Crystal  Space group  Case  Method  Remark  Defect formation energy [eV]
HfTeHI  R3m  neutral V_{I}, supercell size: 28 atoms, reference: pure elements  r2SCAN+D3(BJ)-ATM  -  2.97
SnGe₂  Pmm2  neutral Fᵢ, Sn-rich environment, 24 atoms per supercell  SevenNet-l3i5 (machine-learned potential)  -  -2.27
Ga₅AlSb₆  Pmm2  neutral V_{Sb} (site 1 of 4), supercell size: 24 atoms, reference: pure elements  PBEsol+D3(BJ)  doubtful: it includes the strain energy of another functional's geometry  3.12
Ta₂W₅MoN₈  P1  neutral V_{N} (site 3 of 8), supercell size: 32 atoms, reference: pure elements  r2SCAN  -  0.04
BeV₂O₆  C2  neutral vanadium self-interstitial, supercell size: 36 atoms, reference: pure elements  HSE06  -  -4.73
In₂HgTe₂  P1̄  neutral Teᵢ, supercell size: 30 atoms, reference: pure elements  SOGGA  doubtful: it includes the strain energy of another functional's geometry  -0.06
MoSi₃C₄  P1  neutral V_{C} (site 1 of 4), supercell size: 32 atoms, reference: pure elements  SCAN+rVV10  doubtful: it includes the strain energy of another functional's geometry  3.05
FrKCl₂  R3̄m  neutral V_{Cl}, supercell size: 28 atoms, reference: pure elements  HSE06  doubtful: it includes the strain energy of another functional's geometry  4.49
Sn₃Ge₃Si  Cm  neutral V_{Sn} (site 5 of 6), supercell size: 42 atoms, reference: pure elements  optB88-vdW  doubtful: it includes the strain energy of another functional's geometry  0.85
CsBiNb₂O₇  Pmc2₁  neutral V_{Cs}, supercell size: 44 atoms, reference: pure elements  vdW-DF-cx  doubtful: it includes the strain energy of another functional's geometry  5.61
YCu4Ga8  C2/m  neutral Cu vacancy, 26-atom cell, from the pure elements  optPBE-vdW  doubtful: it includes the strain energy of another functional's geometry  -0.13
Ba₃CaSe₄  P4/mmm  neutral V_{Ca}, supercell size: 32 atoms, reference: pure elements  SevenNet-l3i5 (machine-learned potential)  -  4.26
ZrCo3Ni3Ge6  P31m  neutral Ni vacancy, 39-atom cell, from the pure elements  LDA  doubtful: it includes the strain energy of another functional's geometry  1.11
Ta₂Mo₅  R3̄m  neutral V_{Mo} (next to 2 Mo and 6 Ta), Ta-rich environment, 28 atoms per supercell  PBEsol  -  3.55
AlBNP  Pmc21  neutral B-on-Al antisite, 64-atom cell, from the pure elements  r2SCAN  -  1.99
BaAlP₂O₈  P3̄m1  neutral V_{P}, supercell size: 36 atoms, reference: pure elements  r2SCAN  -  14.75
AuAsTe  Pca2₁  neutral V_{Te}, supercell size: 24 atoms, reference: pure elements  HSE06+D3(BJ)  doubtful: it includes the strain energy of another functional's geometry  3.01
ZrBi  P2₁3  neutral Nᵢ, Zr-rich environment, 32 atoms per supercell  SevenNet-l3i5 (machine-learned potential)  -  -1.68
Zr₄SnC₂Se  P6̄m2  neutral V_{Zr} (site 2 of 2), supercell size: 32 atoms, reference: pure elements  BEEF-vdW  doubtful  4.27
MgRh₂Si  Fm3̄m  neutral V_{Mg}, supercell size: 32 atoms, reference: pure elements  r2SCAN  -  0.71
K₂NbSnO₆  Fm3̄m  neutral Nb_{Sn}, supercell size: 40 atoms, reference: pure elements  PET-MAD-S 1.6 (machine-learned potential)  -  -6.53
YPt₂Pd  P4/mmm  neutral Pdᵢ, supercell size: 32 atoms, reference: pure elements  r2SCAN  -  1.96
Y₄SnC₂Bi  P6̄m2  neutral V_{Y} (site 2 of 2), supercell size: 32 atoms, reference: pure elements  r2SCAN+D3(BJ)  doubtful  5.40
BaIrNiAs2  I-4m2  neutral Ni vacancy, 25-atom cell, from the pure elements  OFR2  doubtful: it includes the strain energy of another functional's geometry  0.56
BaZn₃Ga  I4mm  neutral V_{Ga}, supercell size: 25 atoms, reference: pure elements  r2SCAN+SOC  -  0.96
YZrZn₄  F4̄3m  neutral V_{Zn}, supercell size: 24 atoms, reference: pure elements  r2SCAN+SOC  -  1.71
RbBeCl3  C2/m  neutral Cl vacancy (4-fold site), 30-atom cell, from the pure elements  HSE06  -  4.59
anti-K2NiF4-type K₄OBr₂  -  neutral V_{O}, supercell size: 35 atoms, reference: pure elements  r2SCAN  -  5.04
NaNpCO₅  Pmn2₁  neutral Naᵢ, supercell size: 32 atoms, reference: pure elements  PBEsol  -  -1.24
In₂Ga₅AlP₈  P3m1  neutral In_{Ga} (site 3 of 5), supercell size: 48 atoms, reference: pure elements  AM05  doubtful: it includes the strain energy of another functional's geometry  0.46
Mg₂Cd₃S₃Te₂  Cm  neutral V_{S} (site 1 of 3), supercell size: 30 atoms, reference: pure elements  r2SCAN+SOC  doubtful: it includes the strain energy of another functional's geometry  4.76
Mg4Ag3Ge  R-3m  neutral Ge vacancy, 32-atom cell, from the pure elements  r2SCAN  -  0.60